Simulation summary

crystal & space group & system & functional & calculated smallest direct gap [eV] & lab value \\
\hline
V2MoO8 & Cmm2 & -1.5% uniaxial strain along [010] & evGW0@r²SCAN & 3.007 & - \\
ZrTi2Ni3Si3 & P3m1 & -1.5% biaxial strain in the (0001) plane & WC & 0.930 & - \\
zinc blende AlAs & - & at 4.5 GPa & DFT (PBEsol) & 2.333 & AlAs (zincblende, F-43m) at ambient pressure: smallest direct gap = 3.14 eV (300 K, transmission) \\
As4BaMg2Sr3 & Cm & on the lattice of BaSr3Mg2P4 & rev-vdW-DF2 & 1.085 & - \\